monoclinic ordered Cd0.25Zn0.75S0.75Se0.25 in Cm, (010) slab, 9.8 Å film by DFT (LDA) (remark: doubtful: it includes the strain energy of another functional's geometry) -> surface energy σ 0.5 J m⁻²
Ti6TaSiC4 in P-6m2, Nb substituting for Ta, 1 in 4 by DFT-r2SCAN -> a-axis length 3.045 Å, unit cell dimension c 18.66 Å, average distance from the impurity site to the 12 nearest atoms 3.045 Å, volumetric strain based on volume per atom 0.077 %
AlPSiS, neutral S on the P site in a sheet, 48-atom cell by DFT-r2SCAN (remark: doubtful: the cell's symmetry or starting geometry may have kept it from a lower structure) -> electron affinity 4.4 eV
Sr2MgS3 in P-3m1, (10-10) surface, 14.0 Å film by r2SCAN+D3(BJ) -> E_vac − E_VBM 4.4 eV
rhombohedral Sb2Se2Te in R3m, Br dopant on a Te site, 1 in 7 by r2SCAN+D3(BJ)+SOC (remark: doubtful: it includes the strain energy of another functional's geometry) -> substitution energy E_sub -0.2 eV
tetragonal CaCo4In6 in I-42m, (001) slab, 14.3 Å film by DFT-r2SCAN -> vacuum work function 4.5 eV
FeCo3PtNi3 in R-3m, Mn substituting for Fe, 1 in 4 by DFT-r2SCAN -> a-axis length 5.058 Å, unit cell dimension c 12.52 Å, average distance from the impurity site to the 12 nearest atoms 2.567 Å, volumetric strain based on volume per atom 0.486 %
monoclinic Ga6P5As in C2 by DFT-PBEsol -> harmonic average of the effective mass of holes over crystal directions 0.187 mₑ, VRH shear modulus G 51.37 GPa, Young's modulus E in the Hill approximation 127.5 GPa, Voigt-Reuss-Hill Poisson ratio ν_VRH 0.241, empirical-model Hv 7.756 GPa, longitudinal wave speed c_L in a polycrystal 5.870 km s⁻¹